DFT results

Formula; Symmetry; Theory; Result
La2O2Te(101) [I4/mmm] covered by Sb2Se3(100) [Pnma]; -; r2SCAN+rVV10; "work of separation 0.356 J/m²; shortest distance across 2.96 Å; interface dipole 1.35 eV"
In(101)/TaN-terminated Ta2N(11−21); -; r2SCAN+rVV10; "work of separation 2.32 J/m²; work of adhesion (at most twice the metal's surface energy) 1.03 J/m²; contact angle 0 degrees; spacing 2.29 Å"
titanium nitride Ti6N5; C2/m; r²SCAN; bulk modulus 247 GPa
scandium silicide Sc2Si; Pnma; r²SCAN; volume 19.6 Å³/atom